Calculated properties

* VGdSb₁₇As₅S₃₆ (space group No. 1): r²SCAN+rVV10 (remark: the magnetic order is undecided) net magnetization 0.1 μB/atom
* Sc₆Pb₂N₃S₂ (space group No. 166): DFT (r2SCAN) volumetric mass density 6.07 g/cm3, crystal binding energy relative to isolated atoms 5.53 eV atom⁻¹, total density of states (TDOS) at EF 0.301 per eV per atom